{"compound": "ScCrRh4Al2", "space_group": "P4/mmm", "method": "r2SCAN", "η_Q(Rh)": 0.91}
{"compound": "RbNaPaBr6", "space_group": "P-31c", "method": "r2SCAN+rVV10", "η_Q(Br)": 0.42, "unsigned quadrupole coupling constant (QCC) of Br [MHz]": 55.8, "highest ν_NQR(Br) [MHz]": 28.7}
{"compound": "tetragonal Ag1 Au2 Cu1 Mg2 Zr2", "space_group": "P-4m2, no. 115", "method": "r2SCAN", "η_Q(Cu)": 0.00, "unsigned quadrupole coupling constant (QCC) of Cu [MHz]": 0.265, "highest ν_NQR(Cu) [MHz]": 0.132, "main component V_zz of the EFG tensor at Ag [×10²¹ V/m²]": 0.21, "η_Q(Ag)": 0.00}
{"compound": "Ti6Sn2N", "space_group": "Fm-3m", "method": "r2SCAN", "η_Q(N)": 0.00, "unsigned quadrupole coupling constant (QCC) of N [MHz]": 0.111, "highest ν_NQR(N) [MHz]": 0.083}